Simulation summary

Rb₂Sn₂O₃ (R-3m) | DFT (r2SCAN) | 4p orbital population per Rb atom (occupied states): 6.0 | band center ε_4p − E_VBM of occupied Rb states: -11.47 eV | 5s orbital population per Sn atom (occupied states): 1.3 | band center ε_5s − E_VBM of occupied Sn states: -5.37 eV | 5p orbital population per Sn atom (occupied states): 1.4 | band center ε_5p − E_VBM of occupied Sn states: -3.48 eV